First-principles data

When a neutral missing W atom (site 2 of 2) in W3MoS8 [P-6m2] (periodic cell with 36 atoms) is calculated with DFT (LDA), the theoretical E_LUMO − E_HOMO is 0.096 eV.

When Y2Ni2Al [Immm] is calculated with PET-OMat-S (machine-learned potential), the heat of formation is -0.6 eV atom⁻¹.

When Hf-site Ti (next to 4 N and 2 O) in Hf5N5O2 [C2/m] (1-in-15 replacement) is calculated with DFT-PBE, the D(E) averaged from about 0.4 eV below to about 0.4 eV above E_F is 0.117 states/eV per atom.

When MnFe5 [P2/m] is calculated with DFT (LDA), the total magnetic moment per atom is 1.8 Bohr magnetons per atom.

When a sheet of W2MoS5Se [Cm] (2-layer) is calculated with DFT (LDA) (remark: doubtful), the E_vac − E_CBM is 4.5 eV.

When Se-site P in a sheet of NbSSe (1-in-12 replacement) is calculated with DFT-PBEsol, the substitution energy E_sub is 1.7 eV.

When a neutral missing In atom (site 1 of 2) in In3Ga2As5 [Cm] (30-atom cell, μ_i = μ_i(pure element)) is calculated with DFT (r2SCAN), the defect formation energy is 3.7 eV.

When SnGeSi2O8 [P1] is calculated with rigid-ion Morse (force field), the G_VRH is 18.65 GPa, the Hill Young's modulus E_H is 17.27 GPa, the highest zone-center phonon frequency of the computed cell is 1062 cm⁻¹, the ν_VRH is -0.537, the longitudinal sound velocity v_l (polycrystalline) is 2.971 km s⁻¹ and the transverse elastic wave velocity in the polycrystal is 2.441 km s⁻¹.

When P-site Se in TiVP2Te6 [C2] (25% Se doping) is calculated with optB86b-vdW, the D(E) averaged from about 0.4 eV below to about 0.4 eV above E_F is 0.629 states/eV per atom, the spin polarization near the Fermi level is 25.77 %, the net μ_spin per cell is 3.711 Bohr magnetons and the largest local magnetic moment (spin contribution) is 1.905 Bohr magnetons.

When neutral Al on the As site (next to 1 Al and 3 B) in BAl3P2As2 [P3m1] (32-atom cell, μ_i = μ_i(pure element)) is calculated with DFT-PBEsol, the defect formation energy is 1.9 eV.

When Ag3Au [P-3m1] is calculated with EAM (force field), the highest zone-center phonon frequency of the computed cell is 161.9 cm⁻¹ and the mixing energy relative to Au and Ag in the P63/mmc structure is -7.001 meV atom⁻¹.

We ran DFT (r2SCAN) on SrB6 [Pm-3m] and found that its a is 4.191 Å, its theoretical density is 3.441 g cm⁻³, its average nearest-neighbor distance is 1.901 Å and its closest atom–atom distance is 1.704 Å. When it is measured, a = 4.2 Å (CaB6 type (D21)) and the density is 3.39 g/cm³.

We ran RPBE on a (11-20) film of TaN (about 7 Å thick, with W for the outermost Ta) and found that its vacuum work function is 4.6 eV.

We ran HSE03 on a (110) film of HfNiSi (about 10 Å thick (on the ordered crystal's own axes), with Pd for the outermost Hf) and found that its theoretical bandgap is 0.0 eV.

When the (110) surface of Mg2AuCd [Fm-3m] (4.7 Å film) is calculated with DFT-PBEsol, the vacuum work function is 4.0 eV.

When PbSnI4 [R-3m] is calculated with PBE+D3(BJ), the a is 4.508 Å and the c is 42.06 Å.

We ran PET-OMat-S (machine-learned potential) on the (001) surface of ZrAs2 [Pnma] (18.0 Å film) and found that its E_surf is 1.2 J/m2.

When the (010) surface of PdNiGe2 [P21/m] (7.0 Å film) is calculated with DFT-PBEsol, the E_surf is 1.5 J/m2.

When a CdZnSe2(010) slab [Pmc2_1] (14.4-Å-thick slab) is calculated with DFT-PBEsol, the IP is 5.6 eV.

When a RuNiSi2(001) slab [P2_1] (4.6-Å-thick slab) is calculated with PW91 (remark: doubtful: it includes the strain energy of another functional's geometry), the E_surf is 1.7 J/m2.

When a NiAs-type CrSe(10-10) slab (9.8-Å-thick slab) is calculated with CHGNet 0.3.0 (machine-learned potential) (remark: not the ground state), the E_surf is 0.3 J/m2.

When an Y2Sc3N5(100) slab [C2/m] (9.5-Å-thick slab) is calculated with DFT-PBEsol, the E_surf is 2.8 J/m2.

We ran PW91 on a Cu3Au-type MnPt3(111) slab (6.7-Å-thick slab) and found that its D(E) averaged from about 0.2 eV below to about 0.2 eV above E_F is 1.021 states/eV per atom, its spin polarization near the Fermi level is -5.93 % and its largest local magnetic moment (spin contribution) is 4.113 Bohr magnetons.

When a neutral Sn vacancy (site 2 of 2) in Sn2GeSi3N8 [Pm] (28-atom cell) is calculated with r2SCAN0 (remark: doubtful), the theoretical largest E_g near the Fermi energy is 2.880 eV.

When a CdZn3O4(11-20) slab [P3m1] (6.6-Å-thick slab) is calculated with DFT-PBEsol, the average nearest-neighbor distance is 1.928 Å, the film thickness measured between the outermost atomic centers is 5.511 Å and the closest atom–atom distance is 1.853 Å.

We ran r2SCAN+D3(BJ) on In3Ga3Se2Te4 [Cm] and found that its a is 18.30 Å, its cell length b is 4.085 Å and its c is 10.64 Å.

When a TaVC2(110) slab [P4/mmm] (4.3-Å-thick slab) is calculated with revPBE+SOC, the D(E) averaged from about 0.2 eV below to about 0.2 eV above E_F is 0.480 states/eV per atom.

We ran Stillinger-Weber (force field) on HgCdSTe [P3m1] and found that its average volume per atom is 29 Å3/atom.

When a PtNiGe2(010) slab [P2_1/m] (7.3-Å-thick slab) is calculated with r2SCAN+rVV10, the D(E) averaged from about 0.2 eV below to about 0.2 eV above E_F is 0.497 states/eV per atom.

When Al substituting for Si in 3C-SiC [F-43m] (1 in 16) is calculated with PW91 (remark: doubtful), the net μ_spin per cell is 0.293 Bohr magnetons and the largest local magnetic moment (spin contribution) is 0.024 Bohr magnetons.

We ran DFT-PBEsol on a polar orthorhombic ZrO2(100) slab (10.5-Å-thick slab) (remark: doubtful: a label or description may not fit the structure that was computed) and found that its E_vac − E_CBM is 3.8 eV. In the lab, ZrO2 (phase not stated) shows an electron affinity of 2.4 eV.

We ran MACE-MPA-0+D3(BJ) (machine-learned potential) on Ga2TeSe [P-6m2] and found that its average volume per atom is 27 Å3/atom.